Computed values

## intermetallic La$_3$Co$_3$Al (Cmcm)
DFT (r2SCAN) results
mean Bader charge on lanthanum atoms: 1.06 e
mean Bader charge on cobalt atoms: -1.18 e
mean Bader charge on aluminum atoms: 0.36 e

## intermetallic Ba$_6$Pt$_2$Cu (C2/m)
r2SCAN+rVV10 results
mean Bader charge on barium atoms: 0.83 e
mean Bader charge on platinum atoms: -1.80 e
mean Bader charge on copper atoms: -1.35 e

## Ca8Zn2In (Imm2)
DFT (r2SCAN) results
mean Bader charge on calcium atoms: 1.16 e
mean Bader charge on zinc atoms: -3.04 e
mean Bader charge on indium atoms: -3.17 e

## molybdenum iridium phosphide MoIrP (Pnma)
DFT (r2SCAN) results
mean Bader charge on molybdenum atoms: 0.89 e
mean Bader charge on iridium atoms: -0.62 e
mean Bader charge on phosphorus atoms: -0.27 e

## strontium calcium silicide SrCaSi$_4$ (I$\bar{4}$m2)
DFT (r2SCAN) results
mean Bader charge on strontium atoms: 1.32 e
mean Bader charge on calcium atoms: 1.38 e
mean Bader charge on silicon atoms: -0.68 e

## RaCm$_2$Si$_2$S$_8$ (Cc)
r2SCAN+rVV10 results
mean Bader charge on radium atoms: 1.57 e
Bader partial charge averaged over Cm sites: 1.92 e
mean Bader charge on silicon atoms: 2.69 e
mean Bader charge on sulfur atoms: -1.35 e

## La2Pd2Cu3 (C2/m)
DFT (r2SCAN) results
mean Bader charge on lanthanum atoms: 1.51 e
mean Bader charge on palladium atoms: -0.97 e
mean Bader charge on copper atoms: -0.36 e

## cadmium chromium protactinium oxide CdCr$_2$PaO$_8$ (I$\bar{4}$m2)
r2SCAN+U results
mean Bader charge on cadmium atoms: 1.46 e
mean Bader charge on chromium atoms: 2.06 e
mean Bader charge on protactinium atoms: 3.05 e
mean Bader charge on oxygen atoms: -1.08 e